First-principles data

1. hydroxylated (1̄11) face of monoclinic-phase HfO₂ bearing 2.3 terminal and 2.3 bridging OH groups per square nanometer, surface Hf atom (bonded to 6 O, and to F of the adsorbate; 1.5 Å below the adsorbate-free surface's top heavy atom; one of 3 alike) beside the adsorbed product of the step O-H* + MoF6 → O-MoF5* + HF, 0.76 nm⁻² coverage: PBEsol ΔSCF on r²SCAN+rVV10 geometries (remark: its lab check passed, but had no case like this; its calibration, in a metal, may not carry over; the product may have lower forms; less sure for a transition metal in a compound) Hf 4f7/2 XPS peak position on a binding-energy scale zeroed at the adsorbate-free surface's vacuum level and calibrated with one measured line 21.29 eV